DFT results

Formula, Symmetry, Case, Functional, Surface energy per unit area [J/m2]
wurtzite-stannite Cu2MnSe4Si(120) surface, -, "outermost layer CuSe, subsurface MnSe and Se", r2SCAN, 0.25
double perovskite Ca2NiO6W(10-1) surface, -, "outermost layer O, subsurface O", r²SCAN+U, 1.27
monoclinic GeO5SnSr(100) surface, "C2/c, no. 15", "outermost layer O, subsurface O and SrSnGeO", r2SCAN, 0.71
fcc calcium metal(110) surface, "Fm-3m, no. 225", "outermost layer Ca, subsurface Ca", r2SCAN, 0.59